Calculated properties

Formula  Space group  Functional  Remark  Mixing energy relative to BaCu2O3 and CdCu2O3 in the Cmmm structure [meV atom⁻¹]
BaCdCu4O6  C2/m, #12  PBEsol+D3(BJ)  doubtful: it includes the strain energy of another functional's geometry  38.17